First-principles data

| Formula | Space group | System | Method | Remark | Result |
|---|---|---|---|---|---|
| Mg at the coincidence-site interface formed by Ru(0001) and 3C-SiC(111) with Si termination | - | one solute atom per 0.76 nm², matched at 4:3 surface cells, rotated by 30°, SiC strained by 1.4% and 1.4% | r2SCAN | not checked against measurements; an idealized interface, with no sites tried inside the SiC | lowest segregation energy, referenced to a substitutional site in bulk Ru (negative values favour segregation) -1.19 eV |
| tetragonal rutile SnO<sub>2</sub> | - | calcium-for-tin substitution, net spin 2 μB at charge +2 and 3 μB at charge +1, in a metastable form at charge +2 | HSE06 | may be a broken-symmetry spin state; the spin is unsure; one charge would lose its carrier to a band; from an extrapolated curve; such values missed their lab check | structural relaxation energy of the q = +2 state from the atomic positions of the q = +1 state 1.05 eV; Huang–Rhys factor for lattice relaxation after the charge-state change +1 → +2, evaluated in charge state +2 33 |
| tetragonal P42/nmc phase of ZrO<sub>2</sub> with selenium on 6.25% of the anion sites | - | stress-free, Zr32O60Se4 cell | HSE06 on r2SCAN+rVV10 geometries | the same calculation in r2SCAN+rVV10 missed its lab check; the tetragonal cell is distorted, and is tetragonal only on average | E − E_Pca2_1 39.3 meV per formula unit |
| clean AlAs(001)-c(4×4)β surface | - | reaction GaCH3(g) → GaCH3* (adsorption of a growth species), 1.28 nm² cell | r2SCAN+rVV10 | a bond of the slab itself opens | shortest bond from the adsorbed Ga to the surface's As 2.58 Å; Hirshfeld charge of the adsorbed Ga atom 0.21 e; Hirshfeld charge of the adsorbed C atom -0.23 e |
| SiO<sub>2</sub>(101) surface (α-cristobalite) bearing 4.9 OH/nm² as single silanols | - | reaction O-Mn(iPr-amd)* + H2 → O-MnH* + HiPr-amd (co-reactant's ligand exchange; following O-H* + Mn(iPr-amd)2 → O-Mn(iPr-amd)* + HiPr-amd; the grafted Mn is bonded to one O and one OH of the surface; iPr-amd = N,N'-diisopropylacetamidinato), 1.63 nm² cell | HSE06-D3(BJ)//r2SCAN+rVV10 | not checked against measurements | adsorption energy before reaction (negative if bound) -0.10 eV; reaction energy ΔE, separated reactants → separated products 1.45 eV; ΔE<sub>rxn</sub> from the separated reactants to the adsorbed products, prior to desorption -0.06 eV; E<sub>des</sub> (product) 1.51 eV |
| dissociation of adsorbed CFO into adsorbed CO and F on Pt(111) | - | - | rev-vdW-DF2 | this method missed its lab check | forward barrier E<sub>a</sub>,fwd, referenced to the adsorbed reactant 0.28 eV |
| fluorinated monoclinic HfO2(001), with 7.6 bridging F per nm² | - | recoil ejection of Hf from the surface, kick 25° from the outward normal at a random open azimuth to the Hf atom, which has 4 Hf-O and 2 Hf-F bonds to the surface and lies 1.13 Å below the highest atom, 1.06 nm² cell at 0 K, one trajectory after a recoil of 30.67 eV, the departing fragment being the kicked atoms with any ligands that hung on them, less any that have broken away | r2SCAN molecular dynamics | may be off, as the trajectory didn't conserve energy well | sphere-integrated spin magnetization of the escaping fragment at 93.23 fs 0.00 μ_B; sphere-integrated spin magnetization of the escaping fragment at 114.64 fs 0.00 μ_B; sphere-integrated spin magnetization of the escaping fragment at 135.53 fs 0.00 μ_B; sphere-integrated spin magnetization of the escaping fragment at 160.53 fs 0.00 μ_B; sphere-integrated spin magnetization of the escaping fragment at 192.58 fs 0.00 μ_B; sphere-integrated spin magnetization of the escaping fragment at 231.05 fs 0.00 μ_B |
| polar orthorhombic (Pca21) Hf0.75Zr0.25O2 with Sc on 12.5% of the cation sites and compensating vacancies on 3.12% of the O sites | - | stress-free, one quasi-random Hf21Zr7Sc4O62 cell, uniform polarization reversal through the tetragonal structure | HSE06 on r2SCAN+rVV10 geometries | not checked against measurements | energy barrier for polarization reversal 27.7 meV per formula unit |
| a regular Si-O bond near the interface of nitrided SiO2 on Si(001) | - | 0.9 Å into the amorphous SiO2 from interface 1, total charge 0, reaction: among the atoms of Si-O + H2O, a step that breaks O-H and forms Si-O and O-H | RPBE | one path at one site in one model; a more direct path may be much lower; a higher saddle may be missing; not checked against measurements | transition-state energy, E<sub>TS</sub>, with the bare neutral site and H<sub>2</sub>O in the gas phase as the energy zero 2.46 eV |
| interfacial As-vacancy–F complex in the coherently strained In<sub>0.5</sub>Ga<sub>0.5</sub>As/InP(001) heterostructure | - | 0.8 Å into the In0.5Ga0.5As from interface 1 | r2SCAN | one site in one model; one charge is only metastable; its depth differs with its charge; the same calculation in HSE06 missed its lab check | energy of the +2/0 transition level relative to the valence-band edge of In<sub>0.5</sub>Ga<sub>0.5</sub>As -0.04 eV; energy of the +1/0 transition level relative to the valence-band edge of In<sub>0.5</sub>Ga<sub>0.5</sub>As -0.36 eV |
| fifth intermediate in the aqueous cleavage of the Si-O bond of Si(OSiH3)F2-OSiH3 (a cluster model of SiO2) by acid hydrolysis with H3O⁺ | - | 1 further explicit water, etchant at 1 mol/L, associative path; at this point: adduct | B3LYP-D4/C-PCM | - | distance between the central Si and the leaving O 1.943 Å |
| amorphous In-Ga-Zn-O (In:Ga:Zn = 4:1:1) | - | In atom (bonded to 6 O; 3.91 Å from the defect) at interstitial H (charge -1; as a hydroxyl; nearest metals Ga at 2.5 Å, Ga at 2.5 Å, In at 2.6 Å, In at 2.7 Å and In at 2.8 Å) | r2SCAN | not checked against measurements; a learned potential made the glass; the structure isn't a minimum in HSE06; metals trap two of the electrons, and in HSE06 such forms are almost never as stable as charge +1; without the cell's charged background, about 0.2 eV higher per unit of positive charge; with the core hole its sign may differ | In 1s XPS binding energy shift (initial-state approximation) referenced to the mean of all In sites in the defect-free film -0.02 eV; initial-state indium 1s core-electron binding energy minus that of the same atom without the defect 0.13 eV |
| fluorinated bixbyite Y2O3(111), with 3.1 bridging F per nm² | - | surface O atom (bonded to 3 Y, and to Mo of the adsorbate; 0.2 Å below the adsorbate-free surface's top heavy atom) beside reacted MoO2Cl2 (split into ClMoO2 (on O and Y) and Cl (on Y)), coverage 0.52 per nm² | r2SCAN ΔSCF on r2SCAN+rVV10 geometries | its lab check passed, but had no case like this; other products may be lower | O 1s binding energy (referenced to the vacuum level of the adsorbate-free surface, calibrated to one measured line) 536.53 eV; ΔE<sub>B</sub>(O 1s) relative to the substrate line 2.56 eV; ΔBE_initial(O 1s) vs. substrate peak 2.55 eV; final-state component of the O 1s CLS (referenced to the substrate line) 0.01 eV |
| Si vacancy defect near the (001) Si/Si<sub>2</sub>N<sub>2</sub>O interface | - | 5.2 Å into the Si from interface 1, at a site bonded to 4 Si | r2SCAN | one site in one model; one charge is only metastable; the same calculation in HSE06 missed its lab check | defect level (+2/0) above E<sub>V</sub> of silicon -0.34 eV |
| bare Ta(110) | - | ordered monolayer of the phosphonic acid C8H19O3P (R-PO(OH)2 → RPO3* + H2, R = octyl), 5.21 molecules per nm², 2 per cell | rev-vdW-DF2 | this kind of calculation missed its lab check | d<sub>SAM</sub> (top uncoated-surface atom to top adsorbate atom, excl. H) 12.1 Å |
| wurtzite AlN | P63mc | Mg on Al's site next to Ti on Al's site, charge -1, spin 1/2, about Cs symmetry, nucleus: Al with 4 N at 1.85 to 1.90 Å, 3.18 Å from the atom with the most spin, mean of 2 alike | DD-PBE0 on HSE06 geometries | - | ²⁷Al quadrupolar coupling constant 2.26 MHz; ∫(ρ↑ − ρ↓) dV over the atom's Voronoi cell 0.005 electrons |